## Ga4Zn3PtSr2 (space group P-4m2, #115), neutral gallium vacancy (site 1 of 3), 30-atom cell
DFT-LDA results
electronic DOS in a window of about ±0.4 eV centered on the Fermi energy: 0.450 states/eV per atom

## Pd2LaGeSb (space group Cmme, #67), tin incorporated on the germanium sublattice, 1 in 6
PET-MAD-S 1.6 (machine-learned potential) results
substitutional energy: 0.2 eV

## Ru2SrSiP (space group I4mm, #107)
DFT (PBEsol) results
lowest zone-center optical phonon frequency (negative if imaginary): 132.9 1/cm

## Ni3PdPtFe3 (space group P4mm, #99), cobalt incorporated on the palladium sublattice, 1 in 4
r2SCAN meta-GGA results
electronic DOS in a window of about ±0.4 eV centered on the Fermi energy: 0.726 states/eV per atom
spin polarisation in the vicinity of the Fermi level: -60.41 %
total magnetic moment per cell: 48.77 Bohr magnetons
maximum site-projected spin moment: 3.208 Bohr magnetons